AgCuS<sub>4</sub> in P2/c; r²SCAN; elastic shear modulus 19.1 GPa; modulus of elasticity 50.2 GPa; ν 0.31; volumetric mass density 4.27 g cm⁻³; inverse volume compressibility 41.3 GPa; universal elastic anisotropy index 1.2
Hf<sub>4</sub>P<sub>5</sub>Sc in R-3m; r²SCAN; elastic shear modulus 83.7 GPa; modulus of elasticity 209 GPa; ν 0.25; volumetric mass density 8.44 g cm⁻³; inverse volume compressibility 140 GPa; universal elastic anisotropy index 1.2
Ca<sub>2</sub>O<sub>8</sub>W<sub>3</sub> in Cm; r²SCAN+U; elastic shear modulus 61.2 GPa; modulus of elasticity 161 GPa; ν 0.32; volumetric mass density 7.69 g cm⁻³; inverse volume compressibility 145 GPa; universal elastic anisotropy index 1.1
InTa<sub>3</sub>V<sub>8</sub> in P3m1; r²SCAN; elastic shear modulus 57.7 GPa; modulus of elasticity 157 GPa; ν 0.36; volumetric mass density 9.75 g cm⁻³; inverse volume compressibility 185 GPa; universal elastic anisotropy index 0.05
Mg<sub>3</sub>MnO<sub>4</sub> in Cmmm; r²SCAN+U; elastic shear modulus 112 GPa; modulus of elasticity 274 GPa; ν 0.22; volumetric mass density 4.08 g cm⁻³; inverse volume compressibility 165 GPa; universal elastic anisotropy index 0.16
BGa<sub>2</sub>Ru<sub>2</sub>Y in P4/mmm; r²SCAN; elastic shear modulus 98.7 GPa; modulus of elasticity 246 GPa; ν 0.25; volumetric mass density 7.84 g cm⁻³; inverse volume compressibility 161 GPa; universal elastic anisotropy index 0.60
C11H17N5S2 in P-1; r²SCAN+rVV10; elastic shear modulus 4.7 GPa; modulus of elasticity 12.5 GPa; ν 0.33; volumetric mass density 1.42 g cm⁻³; inverse volume compressibility 11.8 GPa; universal elastic anisotropy index 3.8
Ba3Ta5O15 in P4/mbm; r²SCAN; elastic shear modulus 108 GPa; modulus of elasticity 273 GPa; ν 0.26; volumetric mass density 8.13 g cm⁻³; inverse volume compressibility 187 GPa; universal elastic anisotropy index 0.44
Ni<sub>8</sub>V in I4/mmm; r²SCAN; elastic shear modulus 105 GPa; modulus of elasticity 273 GPa; ν 0.30; volumetric mass density 9.03 g cm⁻³; inverse volume compressibility 226 GPa; universal elastic anisotropy index 0.89
BaGa<sub>2</sub>InSn in Imm2; r²SCAN; elastic shear modulus 18.1 GPa; modulus of elasticity 48.0 GPa; ν 0.32; volumetric mass density 6.29 g cm⁻³; inverse volume compressibility 45.4 GPa; universal elastic anisotropy index 3.3
RhTi<sub>2</sub>Zr in P4/mmm; r²SCAN; elastic shear modulus 44.4 GPa; modulus of elasticity 120 GPa; ν 0.35; volumetric mass density 6.99 g cm⁻³; inverse volume compressibility 134 GPa; universal elastic anisotropy index 1.8
CrIrP<sub>2</sub>Sr in I-4m2; r²SCAN; elastic shear modulus 43.3 GPa; modulus of elasticity 112 GPa; ν 0.29; volumetric mass density 7.04 g cm⁻³; inverse volume compressibility 83.9 GPa; universal elastic anisotropy index 1.2